Computed values

When atomic N on bare m-HfO2 (-111) (adsorbate surface density 0.76 × 10¹⁸ m⁻²) is calculated with r²SCAN+rVV10 (remark: a bond of the surface opens), the shortest bond length between an N atom of the adsorbate and an Hf atom of the surface is 2.07 Å and the shortest bond length between an N atom of the adsorbate and an O atom of the surface is 1.31 Å.